Calculated properties

PdCl2 [No. 2]; HSE06; calculated band gap: 2.20 eV
PdPtI4 [No. 84]; optB86b-vdW; volume: 34.3 Å³ per atom
BiGeTaO6 [No. 2]; r2SCAN+rVV10; volume: 11.7 Å³ per atom
Fe4F13 [P4/mmm]; r2SCAN+U; density: 3.45 g/cm³; energy above competing phases: 26 meV/atom